Crystal & Case & Method & Remark & Result \\
\hline
Al(acac)Cl adsorbed on Al-terminated θ-CuAl2(001) & acac: acetylacetonate & rev-vdW-DF2 & the surface itself rearranges & Al-Cl bond length of the adsorbed species 2.13 Å \\
Al(CH3)ClF adsorbed on Al/Rh-terminated RhAl(110) & - & rev-vdW-DF2 & some starts fell apart, so it may be short-lived & Al-Cl bond length of the adsorbed species 2.30 Å; Al-F bond length of the adsorbed species 1.84 Å \\